Calculated properties

1. dissociation of adsorbed N2H4 into 2 adsorbed NH2 on Rh(111) at a Cl precoverage of 4.0 nm⁻², A = 1.01 nm²: harmonic transition-state theory on optB88-vdW//rev-vdW-DF2 (remark: the same calculation in rev-vdW-DF2 missed its lab check on clean surfaces' barriers; any barrier to entering the layer is left out) common logarithm of the reaction probability per surface collision from the gas phase at 300 °C, layer blocking not included 0.0
2. the reaction HCOOH* → CHOH* + O* on Mo(110) precovered with 7.1 F per nm², 1.12 nm² cell: harmonic transition-state theory on optB88-vdW//rev-vdW-DF2 (remark: the same calculation in rev-vdW-DF2 missed its lab check on clean surfaces' barriers; the barrier may be too high, as the path starts above the reactants' lowest state; the layer rearranges into a higher form than its reference, and a lower one may exist; any barrier to entering the layer is left out) common logarithm of the reaction probability per surface collision from the gas phase at 300 °C, layer blocking not included 0.0
3. reaction C2H2* → 2 CH* on Ir(111) precovered with 7.8 CH per nm², A = 1.03 nm²: harmonic transition-state theory on r²SCAN+rVV10//rev-vdW-DF2 (remark: the same calculation in rev-vdW-DF2 missed its lab check on clean surfaces' barriers; the barrier may be too high, as the path starts above the reactants' lowest state; any barrier to entering the layer is left out) common logarithm of the reaction probability per surface collision from the gas phase at 300 °C, layer blocking not included 0.0
4. the reaction RuO4* → RuO3* + O* on Ru(0001) precovered with 11.8 H per nm², 1.02 nm² cell: harmonic transition-state theory on r²SCAN+rVV10//rev-vdW-DF2 (remark: the same calculation in rev-vdW-DF2 missed its lab check on clean surfaces' barriers; may be too fast, as any rise to the separated fragments isn't counted) common logarithm of the reaction probability per surface collision from the gas phase at 300 °C, layer blocking not included 0.0